Relaxed structures from a DFT study of these cases:
- an O vacancy with added Cl near the interface of amorphous HfO2 on amorphous Al2O3
- an O vacancy near the interface of amorphous HfO2 on amorphous Al2O3

They can include metastable forms and reference structures, such as a clean host or a free molecule. Learned potentials proposed many of the starting structures, and made any amorphous part.

A periodic cell (Al52ClHf40O157, charge +1), relaxed in r2SCAN:
250
Lattice="11 0 0 0 11 0 0 0 23.3476" pbc="T T T"
O 0.75 4.528 0.15
Al 3.326 7.168 0.051
Hf 0.05 6.572 0.231
Hf 1.173 9.525 0.364
O 2.41 0.186 0.531
Hf 4.694 2.298 0.46
O 9.668 3.112 0.533
O 3.761 5.46 0.555
O 7.086 7.254 0.643
Hf 8.168 1.862 0.806
Hf 4.514 10.004 0.993
O 10.031 8.234 1.117
Hf 8.058 8.947 1.073
O 1.651 7.623 1.291
O 4.408 7.827 1.365
O 8.572 10.987 1.422
O 7.514 4.985 1.601
O 0.974 1.954 1.673
Hf 5.413 5.819 1.832
O 6.31 9.813 1.802
O 4.427 1.115 2.006
O 5.089 3.75 1.963
O 10.254 5.706 2.042
Hf 0.084 3.783 2.137
O 0.829 9.903 2.352
O 7.083 1.776 2.619
Hf 2.345 0.725 2.731
O 3.401 9.92 2.662
O 1.694 4.398 3.008
Hf 2.959 7.983 3.143
Hf 10.749 8.226 3.066
O 8.488 9.049 3.131
Hf 7.387 10.888 3.347
Hf 8.475 5.293 3.361
O 3.986 6.279 3.366
O 9.569 3.502 3.519
O 6.623 6.49 3.467
Hf 5.315 2.614 3.678
O 1.262 7.105 3.858
O 3.486 1.821 4.099
O 9.505 6.998 4.165
O 7.105 3.967 4.318
O 9.001 0.515 4.419
O 1.291 0.819 4.422
O 4.526 4.231 4.576
Hf 2.633 5.112 4.552
Hf 7.561 7.992 4.711
O 6.352 9.742 4.674
O 10.872 9.078 4.934
Hf 8.435 2.464 4.995
O 3.319 8.472 5.021
O 6.5 1.551 5.144
Hf 10.789 0.035 5.411
Hf 5.826 5.587 5.446
O 1.941 3.496 5.553
O 7.889 6.03 5.553
O 5.88 7.574 5.886
Hf 2.662 1.551 6.04
Hf 10.841 7.182 6.012
O 4.23 0.218 6.058
O 10.346 1.982 6.067
O 10.316 5.131 6.096
Hf 4.737 9.268 6.08
O 1.59 6.038 6.186
O 8.56 8.738 6.196
O 4.335 2.73 6.747
O 4.061 5.713 6.661
O 8.336 3.216 6.83
O 1.457 10.949 6.78
Hf 0.899 4.171 7.118
Hf 5.681 1.264 7.239
O 6.461 4.909 7.253
Hf 8.579 5.175 7.266
O 1.13 8.184 7.368
O 9.971 10.632 7.397
O 7.798 0.888 7.462
Hf 7.973 9.904 7.604
O 9.758 7.051 7.734
O 5.952 10.173 7.706
O 1.675 2.377 7.809
Hf 2.734 6.949 7.799
Hf 9.568 1.775 7.965
O 3.856 8.68 7.964
Hf 4.771 4.206 8.072
Hf 0.708 9.938 8.33
O 10.264 3.821 8.402
O 2.132 5.066 8.465
O 3.906 0.827 8.588
O 5.997 2.619 8.83
O 8.433 5.607 9.256
O 0.065 0.839 9.358
O 8.466 9.314 9.407
O 4.598 5.746 9.501
Hf 4.322 10.117 9.517
O 3.687 3.234 9.571
Hf 2.189 1.678 9.657
O 2.117 10.395 9.735
Hf 9.428 7.372 9.775
O 8.939 2.141 9.856
O 0.115 8.58 9.903
O 2.543 7.084 9.955
O 5.819 8.627 10.059
Hf 9.466 4.093 10.252
O 5.874 0.163 10.445
O 1.366 3.605 10.537
Hf 2.869 4.913 10.48
Hf 5.327 2.255 10.791
Hf 4.532 7.347 10.809
O 10.36 5.905 10.929
Hf 7.263 9.745 11.066
Hf 10.144 0.998 11.249
O 3.585 1.282 11.23
Cl 7.274 4.161 11.284
O 3.568 9.088 11.277
O 8.301 7.823 11.422
Hf 1.446 9.027 11.394
O 1.147 1.43 11.724
O 8.252 0.371 11.758
O 4.454 3.943 11.795
O 10.16 3.019 11.893
O 10.881 10.159 12.051
Al 0.899 3.241 12.197
O 3.34 6.111 12.221
O 5.86 6.65 12.231
Al 10.62 6.16 12.646
O 6.285 1.956 12.669
Al 2.657 1.191 12.764
O 0.9 7.475 12.759
Al 5.023 5.208 12.873
Al 7.395 7.314 12.897
O 6.898 9.135 12.986
O 0.755 4.862 13.059
Al 7.97 1.379 13.272
O 2.015 10.409 13.251
O 2.179 2.896 13.421
O 8.898 6.05 13.358
O 9.816 0.916 13.561
Al 2.364 6.751 13.59
O 4.101 0.642 13.739
Al 0.231 10.733 13.838
O 6.402 4.524 13.967
O 3.361 8.154 14.094
Al 5.521 1.525 14.187
O 8.556 2.88 14.177
Al 8.14 4.575 14.154
Al 3.478 9.997 14.311
O 4.409 5.709 14.534
O 6.964 0.489 14.557
Al 1.504 4.105 14.687
O 6.717 7.295 14.73
Al 6.769 9.72 14.65
O 0.792 1.197 14.939
Al 10.158 2.175 14.875
Al 4.808 7.503 15.007
O 1.923 5.87 15.093
O 5.102 9.449 15.235
O 10.682 9.674 15.16
O 10.777 3.865 15.3
Al 5.352 4.469 15.377
O 5.171 2.678 15.555
O 8.113 9.203 15.685
O 3.014 10.79 15.846
O 8.335 5.203 15.854
Al 8.107 7.365 15.941
O 2.345 3.213 16.02
Al 2.137 1.348 16.061
O 9.902 7.101 16.129
O 9.528 1.265 16.259
Al 10.198 5.213 16.436
Al 9.228 10.454 16.363
Al 10.987 8.492 16.461
O 4.22 7.255 16.666
Al 2.259 6.288 16.833
O 5.814 4.9 17.02
O 1.557 7.955 17.141
Al 4.247 10.287 17.08
Al 5.487 2.299 17.32
Al 7.604 4.706 17.439
O 0.671 5.549 17.36
O 7.203 2.865 17.459
O 7.292 7.126 17.514
O 7.982 0.023 17.646
O 5.325 0.615 17.573
Al 8.503 1.694 17.597
O 10.304 9.732 17.603
O 2.493 1.548 17.765
Al 2.501 3.384 17.81
Al 5.531 7.554 17.814
O 9.526 4.412 17.946
O 3.143 5.16 17.928
O 5.438 9.262 17.981
O 2.887 10.073 18.261
O 4.367 3.144 18.485
Al 4.835 4.958 18.553
Al 6.71 10.334 18.634
Al 2.036 8.658 18.708
O 1.108 3.547 18.937
Al 0.127 5.067 19.039
O 9.155 2.072 19.162
O 7.595 5.163 19.169
O 5.244 6.58 19.216
Al 10.629 10.394 19.224
Al 2.626 0.52 19.297
Al 7.956 7.032 19.306
O 0.794 0.655 19.54
O 9.678 6.934 19.505
O 7.54 8.917 19.462
Al 8.791 3.857 19.632
O 0.609 9.009 19.675
O 1.071 6.274 19.995
O 2.999 7.941 19.974
O 6.657 0.449 20.115
Al 0.918 2.323 20.203
O 2.674 2.011 20.324
O 5.298 4.451 20.328
O 9.403 10.777 20.398
Al 8.235 1.278 20.533
Al 3.91 3.215 20.458
Al 10.952 7.584 20.471
O 10.249 4.248 20.56
O 3.729 10.671 20.576
O 7.782 3.038 20.849
Al 2.648 6.339 20.818
Al 5.706 6.124 21.018
O 7.224 7.052 21.02
O 2.925 4.56 21.15
Al 7.203 8.8 21.185
Al 3.932 8.912 21.17
Al 5.248 0.328 21.282
O 5.024 2.259 21.458
O 5.61 9.404 21.565
Al 6.354 3.508 21.661
O 4.297 6.99 21.742
O 0.446 2.43 21.924
Al 9.525 10.651 22.149
O 0.066 8.115 22.171
O 8.487 1.056 22.305
Al 10.369 3.889 22.369
O 6.396 5.124 22.427
O 8.356 9.336 22.424
O 1.937 6.393 22.484
O 9.44 5.559 22.728
O 3.089 8.965 22.828
Al 2.503 4.581 22.937
O 0.074 10.972 22.883
O 5.178 0.409 23.056
O 2.822 2.818 23.249
Al 1.336 1.568 23.279
O 6.617 2.746 23.304
Al 7.784 5.747 23.345

A periodic cell (Al52ClHf40O157, charge +2, net moment 1 μB), relaxed in r2SCAN:
250
Lattice="11 0 0 0 11 0 0 0 23.3476" pbc="T T T"
Al 3.301 7.179 0.056
O 0.749 4.532 0.162
Hf 0.045 6.573 0.263
Hf 1.188 9.523 0.338
Hf 4.695 2.304 0.444
O 2.425 0.188 0.536
O 9.669 3.111 0.528
O 3.749 5.474 0.557
O 7.076 7.266 0.648
Hf 8.171 1.862 0.797
Hf 4.507 10.004 0.996
O 10.01 8.232 1.148
Hf 8.04 8.961 1.067
O 1.693 7.632 1.258
O 4.404 7.843 1.362
O 8.575 10.996 1.454
O 7.495 5.003 1.596
O 0.979 1.955 1.674
Hf 5.395 5.843 1.819
O 6.306 9.832 1.814
O 5.079 3.766 1.947
O 4.425 1.14 2.015
O 10.204 5.662 2.031
Hf 0.063 3.773 2.136
O 0.84 9.931 2.342
O 7.082 1.792 2.621
Hf 2.346 0.734 2.73
O 3.41 9.93 2.687
O 1.671 4.435 2.991
Hf 2.9 8.005 3.139
Hf 10.656 8.393 3.107
O 8.47 9.082 3.156
Hf 8.469 5.312 3.336
O 3.936 6.303 3.363
Hf 7.38 10.913 3.353
O 9.547 3.509 3.532
O 6.593 6.492 3.476
Hf 5.301 2.618 3.638
O 1.15 7.234 3.839
O 3.481 1.831 4.112
O 9.464 7.03 4.162
O 7.081 3.986 4.321
O 1.278 0.843 4.423
O 8.982 0.572 4.463
Hf 2.643 5.087 4.53
O 4.52 4.229 4.562
Hf 7.51 7.993 4.709
O 6.314 9.76 4.672
Hf 8.393 2.515 5.005
O 10.785 9.17 4.997
O 6.465 1.574 5.143
O 3.264 8.464 5.05
Hf 10.773 0.126 5.446
O 1.893 3.49 5.525
Hf 5.801 5.578 5.461
O 7.843 6.048 5.576
O 5.805 7.568 5.868
Hf 2.646 1.6 6.044
Hf 10.826 7.203 5.964
Hf 4.707 9.291 6.045
O 4.193 0.248 6.095
O 10.383 2.082 6.143
O 10.252 5.137 6.062
O 1.56 6.04 6.099
O 8.478 8.73 6.222
O 3.989 5.651 6.654
O 1.436 0.041 6.815
O 4.326 2.785 6.785
O 8.277 3.244 6.848
Hf 0.785 4.166 7.039
Hf 5.666 1.282 7.203
O 6.425 4.982 7.33
Hf 8.55 5.215 7.283
O 1.12 8.213 7.311
O 7.76 0.902 7.445
O 9.937 10.665 7.421
Hf 7.942 9.915 7.615
Hf 2.739 6.962 7.693
O 9.758 7.051 7.712
O 5.911 10.188 7.715
O 1.768 2.503 7.859
O 3.81 8.705 7.94
Hf 9.504 1.796 7.991
Hf 4.793 4.195 8.15
Hf 0.693 9.941 8.315
O 10.201 3.829 8.421
O 1.75 5.297 8.468
O 3.934 0.914 8.677
O 5.964 2.602 8.823
O 8.432 5.638 9.279
O 4.279 5.941 9.323
O 0.077 0.883 9.354
O 8.449 9.292 9.402
Hf 4.316 10.108 9.47
Hf 2.153 1.685 9.677
O 2.123 10.394 9.708
Hf 9.454 7.381 9.756
O 8.894 2.131 9.886
O 3.738 3.497 9.852
O 0.09 8.627 9.871
O 5.806 8.586 10.044
O 2.388 7.253 10.143
Hf 9.407 4.086 10.268
Hf 2.499 5.124 10.317
O 5.883 0.133 10.451
O 1.273 3.57 10.496
Hf 5.337 2.124 10.77
Hf 4.494 7.352 10.83
O 10.422 5.888 10.89
Cl 7.038 4.196 11.067
Hf 7.269 9.692 11.072
O 3.551 1.28 11.222
Hf 10.153 0.958 11.257
O 3.626 9.131 11.277
O 8.324 7.793 11.423
Hf 1.496 8.989 11.355
O 1.134 1.422 11.736
O 8.27 0.312 11.772
O 10.12 3.014 11.905
O 10.902 10.132 12.038
Al 0.876 3.225 12.189
O 3.416 5.844 12.161
O 5.863 6.628 12.213
O 4.689 3.458 12.449
O 6.38 1.923 12.617
Al 10.659 6.153 12.619
O 0.977 7.43 12.734
Al 2.661 1.18 12.775
Al 5.117 5.16 12.908
Al 7.417 7.278 12.9
O 0.796 4.857 13.019
O 6.911 9.099 12.981
O 2.048 10.382 13.235
Al 8.04 1.337 13.297
O 8.948 5.997 13.318
O 2.178 2.888 13.396
Al 2.433 6.65 13.545
O 9.852 0.889 13.561
O 4.135 0.632 13.707
Al 0.266 10.693 13.824
O 6.517 4.551 13.983
O 3.432 8.086 13.985
Al 5.531 1.562 14.14
O 8.596 2.847 14.194
Al 8.242 4.555 14.197
Al 3.525 9.965 14.275
O 6.964 0.489 14.529
O 4.472 5.689 14.522
Al 6.79 9.72 14.635
Al 1.541 4.077 14.685
O 6.774 7.264 14.718
O 0.835 1.174 14.918
Al 10.206 2.151 14.884
Al 4.853 7.486 14.98
O 1.982 5.83 15.072
O 5.126 9.406 15.18
O 10.713 9.659 15.158
O 10.807 3.86 15.28
Al 5.428 4.463 15.376
O 5.227 2.679 15.54
O 8.132 9.211 15.674
O 3.054 10.762 15.819
O 8.396 5.191 15.875
O 2.377 3.177 16.007
Al 8.139 7.378 15.95
Al 2.17 1.317 16.057
O 9.932 7.1 16.124
O 9.574 1.25 16.269
Al 10.239 5.212 16.443
Al 9.258 10.442 16.373
Al 0.024 8.483 16.46
O 4.242 7.239 16.634
Al 2.313 6.28 16.815
O 5.86 4.898 17.02
O 1.593 7.943 17.131
Al 4.247 10.291 17.094
Al 5.529 2.29 17.31
O 0.72 5.539 17.343
O 7.244 2.861 17.453
Al 7.645 4.7 17.45
O 7.313 7.131 17.51
O 8.009 0.019 17.648
O 5.355 0.606 17.565
Al 8.54 1.687 17.604
O 10.335 9.717 17.605
O 2.53 1.526 17.759
Al 2.542 3.364 17.798
Al 5.546 7.547 17.799
O 3.182 5.142 17.91
O 9.577 4.419 17.963
O 5.448 9.256 17.953
O 2.888 10.067 18.259
O 4.403 3.13 18.474
Al 4.868 4.947 18.548
Al 6.714 10.339 18.622
Al 2.047 8.644 18.709
O 1.147 3.533 18.926
Al 0.175 5.049 19.025
O 9.177 2.076 19.171
O 7.627 5.163 19.173
O 5.266 6.576 19.206
Al 10.65 10.386 19.229
Al 2.639 0.513 19.302
Al 7.961 7.039 19.312
O 0.808 0.656 19.538
O 9.676 6.975 19.526
O 7.526 8.921 19.462
Al 8.825 3.864 19.645
O 0.634 9.008 19.692
O 1.084 6.283 19.977
O 3.024 7.934 19.964
O 6.669 0.455 20.112
Al 0.935 2.323 20.204
O 2.692 2.006 20.324
O 5.316 4.448 20.323
O 9.415 10.772 20.395
Al 8.248 1.279 20.535
Al 3.925 3.214 20.457
Al 10.965 7.585 20.487
O 10.289 4.253 20.561
O 3.75 10.667 20.566
Al 2.657 6.338 20.814
O 7.815 3.046 20.867
Al 5.706 6.128 21.018
O 7.226 7.054 21.029
O 2.939 4.56 21.147
Al 7.207 8.803 21.185
Al 3.948 8.907 21.164
Al 5.262 0.327 21.284
O 5.039 2.262 21.462
O 5.621 9.408 21.579
Al 6.371 3.513 21.659
O 4.298 6.992 21.745
O 0.457 2.433 21.926
Al 9.54 10.644 22.142
O 0.073 8.127 22.196
O 8.491 1.041 22.31
Al 10.381 3.897 22.368
O 6.391 5.128 22.43
O 8.362 9.338 22.431
O 1.924 6.387 22.47
O 9.444 5.571 22.727
O 3.091 8.977 22.812
Al 2.5 4.588 22.933
O 0.084 10.978 22.883
O 5.179 0.41 23.062
O 2.823 2.824 23.247
Al 1.345 1.572 23.278
O 6.623 2.751 23.307
Al 7.78 5.761 23.335

A periodic cell (Al52ClHf40O157, charge +3), relaxed in r2SCAN:
250
Lattice="11 0 0 0 11 0 0 0 23.3476" pbc="T T T"
Al 3.326 7.156 0.042
O 0.764 4.516 0.146
Hf 0.076 6.561 0.207
Hf 1.191 9.495 0.378
Hf 4.707 2.316 0.458
O 9.689 3.102 0.535
O 2.436 0.165 0.558
O 3.777 5.45 0.557
O 7.108 7.258 0.657
Hf 8.194 1.851 0.83
Hf 4.547 9.993 0.957
Hf 8.114 8.93 1.108
O 10.089 8.226 1.155
O 1.715 7.589 1.253
O 4.439 7.808 1.349
O 8.573 10.965 1.476
O 7.551 4.99 1.581
O 0.981 1.918 1.678
Hf 5.446 5.821 1.795
O 6.317 9.787 1.848
O 4.476 1.147 2.023
O 5.128 3.762 1.968
Hf 0.122 3.762 2.108
O 10.313 5.732 2.075
O 0.919 9.792 2.407
Hf 2.363 0.684 2.723
O 7.172 1.778 2.718
O 3.493 9.925 2.661
O 1.755 4.35 2.955
Hf 3.04 7.981 3.096
Hf 10.854 8.063 3.094
O 8.459 8.993 3.176
Hf 8.487 5.258 3.328
O 4.093 6.285 3.417
Hf 7.373 10.838 3.356
O 9.586 3.478 3.494
O 6.687 6.492 3.483
Hf 5.296 2.601 3.662
O 1.413 6.975 3.758
O 3.468 1.781 4.097
O 9.515 6.93 4.214
O 7.1 3.968 4.303
O 8.991 0.453 4.434
O 1.267 0.777 4.409
Hf 2.587 5.16 4.504
O 4.48 4.188 4.578
Hf 7.581 7.944 4.751
Hf 8.424 2.419 4.91
O 10.894 8.963 4.949
O 6.547 9.767 4.933
O 3.304 8.483 5
O 6.458 1.561 5.182
Hf 5.76 5.577 5.377
Hf 10.775 10.947 5.368
O 1.893 3.494 5.493
O 7.843 5.983 5.64
O 5.858 7.562 5.87
Hf 2.613 1.523 5.988
O 4.199 0.189 6.052
O 10.304 1.932 6.061
O 10.157 5.083 6.142
Hf 4.697 9.236 6.108
O 1.409 6.045 6.165
Hf 10.501 7.137 6.166
O 8.7 8.464 6.341
O 3.954 5.755 6.574
O 4.238 2.687 6.727
O 8.24 3.09 6.807
O 1.429 10.889 6.779
Hf 0.838 4.144 7.019
Hf 5.64 1.258 7.2
O 6.297 4.853 7.232
Hf 8.383 4.996 7.288
O 9.903 10.583 7.344
O 0.853 8.089 7.481
Hf 7.893 9.837 7.535
O 7.728 0.821 7.575
Hf 2.592 6.937 7.715
O 5.875 10.142 7.75
O 1.605 2.346 7.778
Hf 9.509 1.716 7.944
O 3.74 8.652 7.927
Hf 4.552 4.199 8.009
O 9.497 6.699 8.047
O 10.235 3.786 8.322
Hf 0.648 9.937 8.314
O 2.209 4.98 8.358
O 3.853 0.801 8.568
O 5.862 2.642 8.815
O 0.008 0.764 9.343
O 8.403 9.337 9.363
O 8.188 5.25 9.541
O 4.584 5.68 9.523
Hf 4.302 10.084 9.482
Hf 2.168 1.568 9.566
O 3.517 3.197 9.614
O 2.092 10.364 9.712
O 9.019 2.228 9.882
O 2.493 7.003 9.886
Hf 9.45 7.516 9.889
O 0.064 8.647 9.998
O 5.797 8.602 10.022
Hf 9.911 4.051 10.262
O 5.835 0.153 10.433
Hf 2.801 4.942 10.449
O 1.045 3.881 10.538
Hf 5.243 2.228 10.74
Cl 7.295 4.546 10.808
Hf 4.518 7.319 10.764
O 10.277 5.998 10.981
Hf 7.206 9.778 11.062
O 3.57 1.214 11.186
O 3.546 9.05 11.234
Hf 10.144 0.989 11.264
O 8.237 7.859 11.441
Hf 1.461 9.084 11.458
O 1.182 1.534 11.619
O 8.257 0.373 11.734
O 4.562 3.968 11.736
O 10.134 2.981 11.981
O 10.906 10.217 12.096
Al 0.881 3.279 12.237
O 3.314 6.093 12.204
O 5.837 6.69 12.209
O 6.376 2.104 12.555
Al 2.672 1.236 12.732
Al 10.609 6.214 12.705
O 0.918 7.509 12.77
Al 5.004 5.248 12.858
Al 7.35 7.359 12.939
O 6.849 9.181 12.983
O 0.705 4.886 13.095
Al 8.011 1.436 13.242
O 2.047 10.469 13.222
O 2.216 2.958 13.371
O 8.889 6.101 13.37
O 9.814 0.939 13.573
Al 2.399 6.793 13.601
O 4.147 0.719 13.684
O 6.453 4.591 13.874
Al 0.244 10.779 13.882
Al 5.558 1.647 14.094
O 3.396 8.207 14.063
O 8.569 2.931 14.175
Al 8.178 4.631 14.195
Al 3.528 10.063 14.293
O 6.959 0.574 14.474
O 4.44 5.756 14.515
Al 6.776 9.814 14.639
Al 1.512 4.148 14.709
O 6.727 7.32 14.737
O 0.814 1.256 14.909
Al 10.157 2.215 14.893
Al 4.83 7.561 15.013
O 1.953 5.906 15.088
O 5.121 9.506 15.229
O 10.72 9.704 15.18
O 10.786 3.895 15.32
Al 5.428 4.544 15.344
O 5.225 2.761 15.488
O 8.124 9.263 15.65
O 3.038 10.844 15.812
O 8.35 5.237 15.874
O 2.369 3.241 16.005
Al 8.12 7.427 15.957
Al 2.154 1.385 16.059
O 9.914 7.138 16.128
O 9.54 1.286 16.265
Al 9.249 10.477 16.383
Al 10.213 5.249 16.458
Al 0.013 8.515 16.481
O 4.25 7.299 16.664
Al 2.283 6.319 16.841
O 5.852 4.942 17.004
O 1.584 7.981 17.142
Al 4.275 10.334 17.062
Al 5.509 2.345 17.268
O 7.226 2.893 17.437
O 0.697 5.574 17.357
O 5.34 0.669 17.515
Al 7.633 4.719 17.455
O 7.316 7.183 17.526
Al 8.509 1.709 17.61
O 10.317 9.746 17.618
O 8 0.034 17.658
O 2.512 1.576 17.756
Al 2.536 3.411 17.805
Al 5.553 7.598 17.829
O 3.174 5.192 17.923
O 9.554 4.436 17.959
O 5.464 9.309 17.981
O 2.914 10.101 18.237
O 4.397 3.175 18.457
Al 4.869 4.985 18.542
Al 2.073 8.685 18.707
Al 6.749 10.338 18.667
O 1.147 3.565 18.936
Al 0.163 5.075 19.039
O 9.151 2.094 19.173
O 7.621 5.181 19.178
O 5.281 6.601 19.22
Al 10.661 10.414 19.236
Al 2.659 0.538 19.285
Al 7.971 7.05 19.327
O 0.826 0.675 19.535
O 9.692 6.97 19.52
O 7.538 8.922 19.511
Al 8.821 3.878 19.651
O 0.647 9.032 19.682
O 1.096 6.295 19.981
O 3.035 7.952 19.963
O 6.682 0.469 20.13
Al 0.962 2.338 20.202
O 2.719 2.021 20.314
O 5.343 4.456 20.318
Al 3.955 3.226 20.443
O 9.433 10.795 20.411
Al 10.983 7.605 20.467
Al 8.264 1.294 20.561
O 10.29 4.262 20.562
O 3.767 10.674 20.568
Al 2.674 6.342 20.8
O 7.846 3.066 20.909
Al 5.718 6.124 21.024
O 2.961 4.561 21.138
O 7.249 7.04 21.063
Al 7.218 8.791 21.237
Al 3.956 8.917 21.171
Al 5.272 0.342 21.29
O 5.056 2.276 21.472
O 5.628 9.409 21.623
Al 6.387 3.513 21.684
O 4.309 6.991 21.741
O 0.465 2.418 21.92
O 0.094 8.123 22.179
Al 9.556 10.642 22.157
O 8.504 1.036 22.338
Al 10.384 3.873 22.36
O 6.379 5.126 22.461
O 1.949 6.371 22.462
O 8.396 9.324 22.456
O 9.461 5.555 22.733
O 3.103 8.963 22.826
Al 2.521 4.569 22.921
O 0.097 10.965 22.916
O 5.201 0.429 23.067
Al 1.347 1.544 23.277
O 6.647 2.741 23.337
O 2.827 2.805 23.25
Al 7.799 5.769 23.314
